DFT results

At the r2SCAN level, Sm2OSeF2 [P63/m] shows a density of 7.04 g/cm³ and an energy above competing phases of -13 meV/atom.

According to r2SCAN, Hf2SiAsTe2 [P-4m2] has a density of 8.30 g/cm³, an energy above competing phases of 52 meV/atom, a cohesive energy of 4.96 eV/atom and a states at Fermi level of 0.21 per eV per atom.

At the r2SCAN+rVV10 level, NaB3O5 [Pnma] shows a density of 2.12 g/cm³ and a cohesive energy of 6.36 eV/atom. Experiment gives (Na2O)0.25(B2O3)0.75 (alloy, amorphous) a density of 2.266 g/cm³ (annealed glass, batch composition, Archimedes in kerosene).

According to r2SCAN, SrN2 [I4/mmm] has a density of 4.23 g/cm³.

According to PBEsol, LiBaIrH6 [P3m1] has a density of 5.47 g/cm³.

At the r2SCAN+rVV10 level, NaBeF3 [P21] shows a density of 2.57 g/cm³ and a cohesive energy of 4.87 eV/atom.

According to r2SCAN, BaB2O3F2 [C2] has a density of 4.56 g/cm³ and a cohesive energy of 6.24 eV/atom.

At the optB86b-vdW level, Bi2InAlSe5 [R3m] shows a density of 6.28 g/cm³ and an energy above competing phases of 76 meV/atom.

At the r2SCAN+rVV10 level, CaBrCl [Pbca] shows a density of 3.27 g/cm³, an energy above competing phases of -1 meV/atom and a cohesive energy of 4.22 eV/atom.

At the r2SCAN level, BiSn2Te2 [I4/mmm] shows a density of 7.13 g/cm³, an energy above competing phases of 39 meV/atom, a cohesive energy of 2.84 eV/atom and a states at Fermi level of 0.05 per eV per atom.

According to r2SCAN, TaO3 [Pm-3m] has a density of 6.28 g/cm³, an energy above competing phases of 310 meV/atom, a cohesive energy of 6.52 eV/atom and a states at Fermi level of 0.39 per eV per atom.

At the r2SCAN+rVV10 level, Cs2NiSe4 [C2/m] shows a density of 4.76 g/cm³, an energy above competing phases of 12 meV/atom and a cohesive energy of 3.29 eV/atom.

At the r2SCAN level, NaYHg2 [Fm-3m] shows a density of 8.91 g/cm³, an energy above competing phases of 25 meV/atom, a cohesive energy of 1.93 eV/atom and a states at Fermi level of 0.63 per eV per atom.

According to r2SCAN+rVV10, V2Ga4Ge [P4/mbm] has a density of 7.06 g/cm³, an energy above competing phases of 19 meV/atom, a cohesive energy of 3.97 eV/atom and a states at Fermi level of 0.37 per eV per atom.

According to r2SCAN, Sm2O2(CN2) [P-3m1] has a density of 5.89 g/cm³ and an energy above competing phases of -74 meV/atom.

At the r2SCAN+rVV10 level, WO2I2 [Imm2] shows a density of 6.36 g/cm³ and a cohesive energy of 4.75 eV/atom. Experimentally, WO2I2 (monoclinic) has a density of 6.39 g/cm³ (298 K).